DFT results

ordered Sb2S1.5Se1.5 (space group Pmc21), sheet, 2 ML | r2SCAN+D3(BJ) (remark: doubtful) | CBM depth below vacuum: 4.38 eV
MgScCu2 (space group P63/mmc), (10-10)-oriented surface, film thickness 7.6 Å | MS-B86bl | calculated Eg: 0.00 eV
Ta3Ni2 (space group I4/mmm), neutral missing Ta atom (14-fold site), cell size N_atoms = 25 | DFT (LDA) | density of states within about 0.4 eV of the Fermi energy: 0.821 states/eV per atom
Sr2MgSb2 (space group Cmc21) | r2SCAN+rVV10 | calculated smallest valence-to-conduction band gap at the same k-point: 1.437 eV
Nb2VIr5 (space group Amm2) | DFT (r2SCAN) | mass density: 16.70 g/cm^3 | average nearest-neighbour interatomic distance: 2.717 Å | unit-cell edge length a: 4.465 Å | b lattice parameter: 5.573 Å | lattice constant c: 9.573 Å | mean nearest-neighbour (NN) distance of vanadium for a coordination number of 12: 2.761 Å
Al5P2AsSb2 (space group R3m), (11-20)-oriented surface, film thickness 4.1 Å | hybrid DFT (HSE06) | calculated Eg: 2.48 eV
FrRbSb3 (space group Fmmm) | vdW-DF-cx | calculated width of the largest electronic gap close to EF: 0.211 eV | calculated E_LUMO − E_HOMO: 0.211 eV
YScMn2CSi2 (space group Cm), (010) surface, 3.7 Å film | DFT (PBEsol) | density of states within about 0.2 eV of the Fermi energy: 0.681 states/eV per atom | spin polarization around the Fermi energy: -7.73 %
HfCrN (space group P4/nmm), Mn-on-Cr substitution, 1-in-8 replacement | PBEsol+DMFT | largest screened d-shell local moment in the paramagnetic phase: 0.725 Bohr magnetons | maximum instantaneous local moment of a d shell: 2.221 Bohr magnetons
Sc2CrC2 (space group C2/m), (001)-oriented surface, film thickness 22.0 Å | vdW-DF3-opt1 (remark: doubtful: it includes the strain energy of another functional's geometry) | surface energy per unit area: 2.32 J/m^2
La4Pt2Pd2As3P (space group Imm2) | MACE-MPA-0 (machine-learned potential) | incompressibility: 96 GPa
Nb2FeB2 (space group P4/mbm), Pt substituting for Fe, 1 in 6 | DFT (PBEsol) | unit-cell edge length a: 5.844 Å | lattice constant c: 3.294 Å | average distance from the dopant site to its 4 nearest neighbors: 2.394 Å | volume change per atom: 1.451 %
L12 TaRh3 (space group Pm-3m), Sb-on-Ta substitution, 1-in-8 replacement | DFT (PBEsol) | density of states within about 0.4 eV of the Fermi energy: 0.624 states/eV per atom
WMn2Al (space group Fm-3m), (110)-oriented surface, film thickness 4.1 Å | DFT (r2SCAN) | magnetization M: 1.20 μ_B/atom
Ir2Rh (space group P4/mmm), (101)-oriented surface, film thickness 10.5 Å | r2SCAN+SOC | electron work function: 4.85 eV
RuCo2Ni2Al5 (space group Cm), (11-20)-oriented surface, film thickness 8.1 Å | HISS | calculated Eg: 0.00 eV
NiAl3 (nickel trialuminide) (space group Pmmm) | DFT (r2SCAN) | unit-cell edge length a: 2.774 Å | b lattice parameter: 3.652 Å | lattice constant c: 5.431 Å
TiIrAl5 (space group P4/mmm) | PBEsol+DMFT | largest screened d-shell local moment in the paramagnetic phase: 0.220 Bohr magnetons | maximum instantaneous local moment of a d shell: 1.665 Bohr magnetons
ordered K0.5Li0.5Br (space group Cmcm), (010)-oriented surface, film thickness 14.5 Å | hybrid DFT (HSE06) | calculated Eg: 5.19 eV
Pt2Ni3Cu (space group P4/mmm) | DFT (r2SCAN) (remark: doubtful) | incompressibility: 214 GPa
FrPbF3 (space group R3c), Sn-on-Pb substitution, 1-in-6 replacement | DFT (r2SCAN) (remark: doubtful: the cell isn't fully relaxed) | substitution energy E_sub: 0.48 eV
Pt3Pd3S11Cl (space group Cm), near configuration | PBE0 (remark: doubtful: it includes the strain energy of another functional's geometry) | pair interaction energy (negative = attractive): 0.328 eV
Ba3Ga2Al3 (space group P63/mmc), Cu-on-Ga substitution, 1-in-8 replacement | hybrid DFT (HSE06) | density of states within about 0.4 eV of the Fermi energy: 0.350 states/eV per atom
SrZnC2N4 (space group P21/m), neutral missing Sr atom, cell size N_atoms = 32 | DFT (r2SCAN) (remark: doubtful) | total spin moment per cell: 0.102 Bohr magnetons | highest spin moment of any atom: 0.134 Bohr magnetons